Formula	Symmetry	Case	Method	Remark	Result
A15 Mo3Sn	-	-	r2SCAN + spin-orbit coupling + Boltzmann transport	the same calculation in r2SCAN missed its lab check	ρ_ph(295 K) 18.2 μΩ·cm; ρ_ph(373 K) 23.5 μΩ·cm; ρ_ph(673 K) 43.7 μΩ·cm
B33 HfNi	Cmcm	axes a < c < b	PBEsol + Boltzmann transport with electron-phonon scattering	the same calculation in r2SCAN missed its lab check; the phonons aren't converged	ρ_ph along the a axis at 295 K 24.6 μΩ·cm; electrical resistivity due to phonon scattering at 295 K, current along b 27.5 μΩ·cm; c-axis phonon-limited resistivity at 295 K 29.5 μΩ·cm; phonon-limited resistivity 3/Tr(σ) at 295 K 27.0 μΩ·cm; electron mean free path at 295 K, ρλ/ρ_ph 5.03 nm
epsilon-Au3In	-	axes a < c < b	r2SCAN + Boltzmann transport with electron-phonon scattering	this method missed its lab check	ρ_ph along the a axis at 295 K 9.26 μΩ·cm; electrical resistivity due to phonon scattering at 295 K, current along b 12.0 μΩ·cm; c-axis phonon-limited resistivity at 295 K 12.6 μΩ·cm; phonon-limited resistivity 3/Tr(σ) at 295 K 11.1 μΩ·cm; electron mean free path at 295 K, ρλ/ρ_ph 8.47 nm
cubic Al2Y	Fd-3m	-	r2SCAN + spin-orbit coupling + Boltzmann transport	the same calculation in r2SCAN missed its lab check	ρ_ph(295 K) 28.1 μΩ·cm; ρ_ph(373 K) 36.1 μΩ·cm; ρ_ph(673 K) 61.8 μΩ·cm
monoclinic Zr2NiP	P21/m	axes b < a < c	r2SCAN + Boltzmann transport with electron-phonon scattering	this method missed its lab check	phonon-limited resistivity 3/Tr(σ) at 295 K 43.2 μΩ·cm; electron mean free path at 295 K, ρλ/ρ_ph 3.98 nm
D022 HfGa3	I4/mmm	-	r2SCAN + spin-orbit coupling + Boltzmann transport	the same calculation in r2SCAN missed its lab check	ρ_ph along the a axis at 295 K 11.2 μΩ·cm; c-axis phonon-limited resistivity at 295 K 12.5 μΩ·cm; ρ_ph,avg at 295 K (average over directions) 11.6 μΩ·cm
hexagonal VB2	-	-	PBEsol + Boltzmann transport with electron-phonon scattering	the same calculation in r2SCAN missed its lab check	ρ_ph along the a axis at 295 K 8.00 μΩ·cm; c-axis phonon-limited resistivity at 295 K 6.01 μΩ·cm; phonon-limited resistivity 3/Tr(σ) at 295 K 7.20 μΩ·cm; electron mean free path at 295 K, ρλ/ρ_ph 9.79 nm
orthorhombic Pd2B	Pnnm	-	r2SCAN + Boltzmann transport	this method missed its lab check	ρ_ph along the a axis at 295 K 10.3 μΩ·cm; electrical resistivity due to phonon scattering at 295 K, current along b 7.65 μΩ·cm; c-axis phonon-limited resistivity at 295 K 22.8 μΩ·cm; ρ_ph,avg at 295 K (average over directions) 11.0 μΩ·cm
RuSb	Pnma	-	RPBE + Boltzmann transport	the same calculation in r2SCAN missed its lab check; the mean free path is too short for Boltzmann transport to be reliable	ρ_ph along the a axis at 295 K 118 μΩ·cm; electrical resistivity due to phonon scattering at 295 K, current along b 40.8 μΩ·cm; c-axis phonon-limited resistivity at 295 K 83.7 μΩ·cm; ρ_ph,avg at 295 K (average over directions) 66.8 μΩ·cm
D022 TaNi3	-	-	PBEsol + Boltzmann transport	the same calculation in r2SCAN missed its lab check	ρ_ph along the a axis at 295 K 8.36 μΩ·cm; c-axis phonon-limited resistivity at 295 K 12.2 μΩ·cm; ρ_ph,avg at 295 K (average over directions) 9.35 μΩ·cm
orthorhombic MgAlSi	Pnma	-	RPBE + Boltzmann transport	the same calculation in r2SCAN missed its lab check	ρ_ph along the a axis at 295 K 31.7 μΩ·cm; electrical resistivity due to phonon scattering at 295 K, current along b 8.50 μΩ·cm; c-axis phonon-limited resistivity at 295 K 11.2 μΩ·cm; ρ_ph,avg at 295 K (average over directions) 12.6 μΩ·cm
fcc Ir	Fm-3m	-	PBEsol + Boltzmann transport	-	ρ_ph(295 K) 4.25 μΩ·cm; ρ_ph(373 K) 5.48 μΩ·cm; ρ_ph(673 K) 10.1 μΩ·cm